formula & symmetry & case & method & result \\
\hline
chalcopyrite MgSiP2 & I-42d & - & PET-OMAD-S (machine-learned potential) & E_form -0.41 eV per atom \\
Zr3SSeTe4 & #156 & biaxially strained by +2% in the (0001) plane & r²SCAN+rVV10 & a-axis length 3.976 Å; unit cell dimension c 19.42 Å; mass density 5.589 g/cm³; mean nearest-neighbor separation 2.797 Å; shortest center-to-vertex distance in the S coordination polyhedron 2.593 Å; longest S bond length in the first coordination shell 2.593 Å \\